Calculated properties

Within HSE06 on r²SCAN+rVV10 geometries, tetragonal (P42/nmc) HfO2 with Gd on 6.25% of the cation sites and F on 3.12% of the anion sites (stress-free, one quasi-random Hf30Gd2O62F2 cell) (remark: not checked against measurements; 4f levels left out) is found to have an E$_{HOMO}$ − E$_{HOMO}$(polar Pca2_1 phase), anion-aligned of -0.08 eV and an E$_{CBM}$ − E$_{CBM}$(polar Pca21 phase), aligned at the anions of 0.01 eV.
P42/nmc tetragonal Hf$_{0.5}$Zr$_{0.5}$O$_2$ containing 6.25% lanthanum and 3.12% tungsten on the metal sites (fully relaxed Zr$_{15}$Hf$_{14}$La$_2$WO$_{64}$ supercell, one special quasi-random structure) was studied in HSE06 on r²SCAN+rVV10 geometries (remark: not checked against measurements), where its E$_{HOMO}$ − E$_{HOMO}$(polar Pca2_1 phase), anion-aligned equals -0.08 eV and its E$_{CBM}$ − E$_{CBM}$(polar Pca21 phase), aligned at the anions equals 0.21 eV.